- the reaction PtF6* + SiI3* → PtF5* + SiFI3* on Si-terminated PtSi(011) (axes b < a < c): r²SCAN+rVV10//rev-vdW-DF2 (remark: this method puts whole depositions too far uphill; a pose with a barely broken bond is lower) reaction energy with each species adsorbed separately -0.89 eV
- surface reaction Rh(C₂H₅)F₃_ads → RhF₃_ads + C₂H₅_ads at the Al/Rh-terminated (110) surface of RhAl: RPBE//rev-vdW-DF2 (remark: this method puts whole depositions too far uphill) reaction energy with each species adsorbed separately 0.97 eV
- surface dissociation step Ir(CH₂CHCH₂)* + * → Ir(CH₂CHCH)* + H* on Al/Ir-terminated IrAl(110): optB88-vdW//rev-vdW-DF2 (remark: this method puts whole depositions too far uphill) reaction energy with each species adsorbed separately 0.01 eV
- TiN(111), with a full layer of NH in the places of the next N, reaction N-H* + N-TiCl3* → (N)2TiCl2* + HCl (later ligand exchange; following N-H* + TiCl4 → N-TiCl3* + HCl; the grafted Ti is bonded to one N and two NH of the surface), surface cell area 0.93 nm²: rev-vdW-DF2//r²SCAN+rVV10 (remark: not checked against measurements) ΔE to the non-interacting products (reaction energy) 0.85 eV, surface reaction energy excluding product desorption 0.54 eV, energy required to desorb the gaseous product 0.31 eV
- a-HfAl₂O₅, reaction Al-O + HF → Al-F + H-O of one molecule with one Al-O bond, single 1.85 Å bond picked for low TS energy, attacked Al 5-fold coordinated by O, leaving O 3-fold coordinated by Al with its other bonds at 95° and 125° to this one: r²SCAN+rVV10 (remark: this method missed its lab check on reaction energies; a learned potential made the glass; other bonds change too; the search is unsure in glasses with a metal; the molecule falls apart with no barrier; the attacked bond doesn't fully break) energy change on reaction, starting from the free gas and the gas-free glass (negative when favoured) -0.86 eV
- SiOCH model surface of methylated a-SiO₂ (2.8 Si-CH₃/nm², 1.4 OH/nm²), reaction OH* + PhCOOH → C7H5O2* + H2O (PhCOOH = benzoic acid), 1.45 nm² surface unit cell: optB88-vdW//r²SCAN+rVV10 (remark: not checked against measurements; one patch of a glass that a learned potential made; the slab may have a lower form) E(adsorbed products) − E(separated reactants) -0.73 eV, E(separated products) − E(separated reactants) -0.19 eV, energy of desorption of the volatile product 0.54 eV
- loss of one F atom from adsorbed SiCl₂F to the surface, forming SiCl₂* and F*, on Si-terminated Mo₃Si(110): optB88-vdW//rev-vdW-DF2 (remark: not checked against measurements) reaction energy with each species adsorbed separately 0.35 eV
- decomposition of adsorbed Rh(CH₃)(CO)₂ to adsorbed Rh(CO)₂ and adsorbed CH₃ on the Rh(211) surface: RPBE//rev-vdW-DF2 (remark: this method puts whole depositions too far uphill) reaction energy with each species adsorbed separately -0.39 eV
- reaction Al(acac)Cl* → AlCl* + acac* on Al-terminated RuAl(100), acac: acetylacetonate: optB88-vdW//rev-vdW-DF2 (remark: this method puts whole depositions too far uphill) reaction energy with each species adsorbed separately 1.66 eV
- the reaction C2H2* → CHC* + H* on Ni/Si-terminated NiSi(111): optB88-vdW//rev-vdW-DF2 (remark: not checked against measurements) reaction energy with each species adsorbed separately 0.70 eV
- SiHCl₂(ads) → SiHCl(ads) + Cl(ads) on hexagonal MoSi₂(101̄1) (Si termination): r²SCAN+rVV10//rev-vdW-DF2 (remark: not checked against measurements) reaction energy with each species adsorbed separately -0.86 eV
- the reaction AlH(N(CH3)3)* → Al(N(CH3)3)* + H* on Ir(111): rev-vdW-DF2 (remark: this method puts whole depositions too far uphill; a bond is so stretched that an adsorbate may be little more than its pieces) reaction energy with each species adsorbed separately 0.00 eV
- dissociation of adsorbed NH₂NH into adsorbed NHNH and H on Ru(0001): r²SCAN+rVV10//rev-vdW-DF2 (remark: not checked against measurements) reaction energy with each species adsorbed separately -0.07 eV
- amorphous Al₂O₃ film surface with an areal OH density of 7.2/nm², reaction [C8H17S]* + Mo(CO)6 → [C8H17S]Mo(CO)5* + CO at a full inhibitor layer of 1-octanethiol (bound by OctSH + OH* → C8H17S* + H2O; 4.5 per nm²), 1.11 nm² surface unit cell: ωB97M-V//r²SCAN+rVV10 (remark: not checked against measurements; one patch of a glass that a learned potential made; the slab has a lower form) E(adsorbed products) − E(separated reactants) 1.87 eV
- hydrogenated amorphous silicon carbonitride (SiCN:H) with 39% H (modelled as Si36N22C28H54), reaction Si-C + NH3 → Si-NH2 + H-C of one molecule with one Si-C bond, at one 1.9 Å bond picked as typical, with the attacked Si bonded to 1 N and 3 C, and the leaving C to 1 H and 3 Si at angles of 104°, 110° and 121° to the bond: r²SCAN+rVV10 (remark: this method missed its lab check on reaction energies; the glass is a bond-switching model) energy change on reaction, starting from the free gas and the gas-free glass (negative when favoured) 1.72 eV
- fragmentation of adsorbed CH₂CNCH₂ into CH₂CN and CH₂ adspecies on Si-terminated NiSi₂(111): RPBE//rev-vdW-DF2 (remark: not checked against measurements) reaction energy with each species adsorbed separately -0.02 eV
- the reaction CH3N(CH2)CH3* → CH3N(CH)CH3* + H* on Al/Co-terminated CoAl(110): rev-vdW-DF2 (remark: not checked against measurements) reaction energy with each species adsorbed separately -0.31 eV
- H-covered AlN(0001) surface with (2×2) periodicity and N adatoms, reaction SiH4(g) + H* → SiH3* + H2(g) (exchange with a surface group; the molecule's H atom bonds to the surface group's H atom, and the rest of the molecule stays on the surface) at a surface N adatom, surface cell area 1.00 nm²: RPBE//r²SCAN+rVV10 (remark: not checked against measurements; other bonds change too; the product isn't quite the equation's) E(separated products) − E(separated reactants) 2.51 eV, energy required to desorb the gaseous product 0.01 eV
- Al(111) with 0.9×10¹⁴ Cl/cm² on its terrace, etch step *AlCl2 + *Cl → AlCl3(g) (the Al is an adatom, and takes Cl from the terrace), surface unit cell of 1.10 nm²: RPBE//r²SCAN+rVV10 (remark: not checked against measurements) ΔEr for forming the separated products 0.17 eV, reaction energy excluding product desorption -0.25 eV, E_des(product) 0.42 eV
- clean W(110), reaction SiH2(NEt2)2 → SiH(NEt2)2* + H* (SiH2(NEt2)2 = bis(diethylamino)silane) at a full inhibitor layer of butanethiol (bound by BuSH → C4H9* + S* + ½ H2; 2.7 per nm²), less one molecule per cell,, 1.48 nm² surface unit cell: r²SCAN+rVV10 (remark: not checked against measurements) E(adsorbed products) − E(separated reactants) -3.20 eV
- reaction AlCpCl* → AlCl* + (Cp)* on Al-terminated Al3Ti(110): rev-vdW-DF2 (remark: this method puts whole depositions too far uphill) reaction energy with each species adsorbed separately 0.42 eV
- the reaction BH2OH* → BHOH* + H* on Mo(111): RPBE//rev-vdW-DF2 (remark: not checked against measurements) reaction energy with each species adsorbed separately -0.26 eV
- amorphous Si₃N₄ with surface densities of 4.3 NH₂ and 4.3 NH per nm², reaction N-H* + Ru(tmm)(CO)3 → N-Ru(CO)3(tmm·H)* (Ru(tmm)(CO)3 = tricarbonyl(trimethylenemethane)ruthenium) at a full inhibitor layer of butylamine (bound by BuNH2 → C4H11N*; 1.7 per nm²), less one molecule per cell,, 1.16 nm² surface unit cell: r²SCAN+rVV10 (remark: not checked against measurements; its edge-sharing tetrahedra may be unusually reactive; one patch of a glass that a learned potential made; the slab has a lower form) E(adsorbed products) − E(separated reactants) -0.10 eV
- decomposition PF₃* → PF₂* + F* over Ni-terminated δ-Ni₂Si(100), indexed with b < a < c: rev-vdW-DF2 (remark: not checked against measurements) reaction energy with each species adsorbed separately -0.07 eV
- dissociation of adsorbed SiH₂OCH(CH₃)₂ into SiHOCH(CH₃)₂* and H* on Si-terminated C54 TiSi₂(111): r²SCAN+rVV10//rev-vdW-DF2 (remark: not checked against measurements) reaction energy with each species adsorbed separately -0.11 eV
- amorphous Ta2O5 with 4.7 OH per nm², reaction C5H7O2* + H* → Hacac at a full inhibitor layer of acetylacetone (enol) (bound by Hacac + OH* → C5H7O2* + H2O; 3.1 per nm²), 1.27 nm² cell: r²SCAN+rVV10 (remark: this method missed its lab check on layers' densities and losses; one patch of a glass that a learned potential made; other bonds change too; the slab has a lower form) energy change of reaction, with the gaseous product released from the surface 1.11 eV
- Si(110) slab with one H adsorbed on each Si atom of the top layer, reaction Si-H* + SiHCl3 → Si-Cl* + SiH2Cl2, 1.25 nm² surface unit cell: ωB97M-V//r²SCAN+rVV10 with a CCSD(T) cluster correction (remark: not checked against measurements) E(adsorbed products) − E(separated reactants) -0.33 eV, E(separated products) − E(separated reactants) 0.01 eV, energy of desorption of the volatile product 0.34 eV
- the reaction Al(CH3CH(CH2)CH3)(N(CH3)2)* → Al(CH3CH(CH2)CH3)* + N(CH3)2* on Al/Sc-terminated Al3Sc(111): r²SCAN+rVV10//rev-vdW-DF2 (remark: this method puts whole depositions too far uphill) reaction energy with each species adsorbed separately 0.32 eV
- surface dissociation step CH₂NH₂* + * → CHNH₂* + H* on Co/Si-terminated CoSi₂(110): r²SCAN+rVV10//rev-vdW-DF2 (remark: not checked against measurements) reaction energy with each species adsorbed separately 0.22 eV
- amorphous Hf2Si2O5N2, reaction Si-O + H2O → Si-OH + H-O of one molecule with one Si-O bond, mean over 3 typical bonds: rev-vdW-DF2 on r²SCAN+rVV10 geometries (remark: the same calculation in r2SCAN+rVV10 missed its lab check on reaction energies; a learned potential made the glass; the search is unsure in glasses with a metal; at some sites the attacked bond doesn't fully break) energy change on reaction, starting from the free gas and the gas-free glass (negative when favoured) 0.49 eV
- TiI* dissociation to Ti* and I* on γ-TiAl(110) with Al termination: optB88-vdW//rev-vdW-DF2 (remark: this method puts whole depositions too far uphill) reaction energy with each species adsorbed separately 0.84 eV
- amorphous MoO₃ with an OH density of 4.1 nm⁻², as a model of native Mo oxide, reaction Hf(NMe2)4 → Hf(NMe2)3* + NMe2* (Hf(NMe2)4 = tetrakis(dimethylamido)hafnium) at a full inhibitor layer of aniline (bound by aniline + OH* → C6H6N* + H2O; 2.7 per nm²), 1.46 nm² surface unit cell: r²SCAN+rVV10 (remark: not checked against measurements; one patch of a glass that a learned potential made) E(adsorbed products) − E(separated reactants) -1.70 eV